Simulation summary

| Compound | Symmetry | Method | Result |
|---|---|---|---|
| Y₂CF | P2/m, monoclinic | DFT-r2SCAN | mean Bader atomic volume of yttrium 18.7 Å³; mean Bader atomic volume of carbon 21.2 Å³; mean Bader atomic volume of fluorine 13.7 Å³ |
| CuGaCrO₄ | P4₁22, tetragonal | r²SCAN+U | mean Bader atomic volume of copper 10.8 Å³; mean Bader atomic volume of gallium 6.9 Å³; mean Bader atomic volume of chromium 7.5 Å³; mean Bader atomic volume of oxygen 11.5 Å³ |
| Cs₂LiTlBi₂ | Ibam, orthorhombic | r²SCAN+rVV10 | mean Bader atomic volume of cesium 42.9 Å³; mean Bader atomic volume of lithium 4.7 Å³; mean Bader atomic volume of thallium 30.3 Å³; mean Bader atomic volume of bismuth 55.8 Å³ |
| Sr6ZnIn5 | Cmmm | DFT-r2SCAN | mean Bader atomic volume of strontium 22.0 Å³; mean Bader atomic volume of zinc 37.2 Å³; mean Bader atomic volume of indium 44.9 Å³ |